Computed values

compound	symmetry	case	functional	result
HgMoO<sub>4</sub> (mercuric molybdate)	C2/c, #15	-2.4% equibiaxial strain in (100)	DFT (PBEsol)	lowest ω<sub>opt</sub>(Γ) (< 0 if imaginary) 63.68 cm⁻¹; average ε<sub>∞</sub> 5.730; directionally averaged long-wavelength refractive index 2.394
GaNi<sub>2</sub>Pd	P4/mmm, #123	+1.6% (110) biaxial strain, out-of-plane dimension fixed	DFT (PBEsol)	lowest ω<sub>opt</sub>(Γ) (< 0 if imaginary) 113.4 cm⁻¹
AlCuHf	P4/nmm, #129	-	DFT (PBEsol)	lowest ω<sub>opt</sub>(Γ) (< 0 if imaginary) 70.51 cm⁻¹; ab-plane electron-phonon resistivity at 300 K 24.19 micro-ohm cm; c-axis electron-phonon resistivity at 300 K 51.45 micro-ohm cm; electron-phonon coupling constant λ 0.480; electron mean free path at 300 K 4.739 nm
Ni<sub>4</sub>N (tetranickel nitride)	Pm-3m, #221	-1.6% equibiaxial strain in (001)	PET-OMat-S (machine-learned potential)	lowest ω<sub>opt</sub>(Γ) (< 0 if imaginary) 98.14 cm⁻¹